| formula | symmetry | system | theory | remark | top zone-centre optical mode [cm^-1] |
|---|---|---|---|---|---|
| silver mercury scandium selenide AgHg2ScSe4 | I-42m | on the lattice of AgHg2AlSe4 | SOGGA | without LO-TO splitting | 289 |